DFT results

r2SCAN+rVV10 run on KNbOCl4 (C2) finished: electron effective mass m* = 2.50 mₑ